DFT results

formula & space group & method & calculated bandgap [eV] \\
\hline
Na₂Mn(CO₃)₂ & R3̄ & HSE06 & 5.1 \\
K₂CaMgSb₂ & P4̄m2 & HSE06 & 2.0 \\
Na₂BiPaO₆ & R3 & r2SCAN & 2.2 \\
Ca₆GeSi₂ & Immm & HSE06 & 0.0 \\
K₂FeGeO₄ & I4̄ & HSE06 & 2.8 \\
lead chloroplatinate (PbPtCl₆) & R3̄m & HSE06 & 2.6 \\
Zr5Si2As & I4/mcm & r2SCAN & 0.0 \\
sinkankasite (MnAl(HPO₄)₂(OH)·6H₂O) & - & HSE06 & 5.4 \\
Y₂Ni₄RhAs₃ & P4̄m2 & r2SCAN & 0.0 \\
La₂MgNbO₆ & P2₁/c & HSE06 & 1.7 \\
Cs₂TiI₄ & Fmmm & HSE06 & 2.5 \\
GaPSe4 & C2221 & HSE06 & 1.9 \\
Bi₂MnGeS₆ & R3 & HSE06 & 1.2 \\
La₂Ag₂Ga₃ & C2/m & r2SCAN & 0.0 \\
Li₂H₄TeO₆ & C2/c & r²SCAN+rVV10 & 3.9 \\
Co₂CrTe₆ & R3 & HSE06 & 0.0 \\